Calculated properties

At the PBEsol, from the optical spectrum level, K3TiPt2 in P-3m1 (wavelength: 633, thickness: 10) shows an intraband plasma frequency of 2.51 eV.

According to r2SCAN+rVV10, CaGeN$_{2}$ in I-42d, #122 has a formation energy per atom of -0.87 eV atom⁻¹.

At the r2SCAN+rVV10 level, RbCd2SbBr2 in P-4m2 shows a volume per atom of 35.4 Å^3/atom.

According to optB86b-vdW, CaPbBr$_{4}$ in P2$_{1}$2$_{1}$2, #18 has a formation energy per atom of -1.49 eV atom⁻¹.